crystal & symmetry & functional & modulus of elasticity in shear [GPa] & elastic modulus (E) [GPa] \\
\hline
Sc7Al3 & Cmmm & r2SCAN & 45 & 110 \\
Hg$_{2}$Mg$_{3}$Se$_{5}$ & No. 119 & r2SCAN & 16 & 43 \\
double perovskite lanthanum magnesium titanate & - & r²SCAN+U & 91 & 228 \\
In$_{4}$CuAg$_{3}$Te$_{8}$ & No. 81 & r²SCAN+rVV10 & 15 & 41 \\
Lu$_{2}$BaO$_{4}$ & No. 62 & r2SCAN & 71 & 181 \\
BeCsSbSe$_{3}$ & No. 14 & r²SCAN+rVV10 & 9 & 23 \\
SnHf$_{3}$ & No. 139 & r2SCAN & 68 & 171 \\
In$_{2}$Bi$_{2}$Se$_{5}$ & No. 160 & r²SCAN+rVV10 & 17 & 44 \\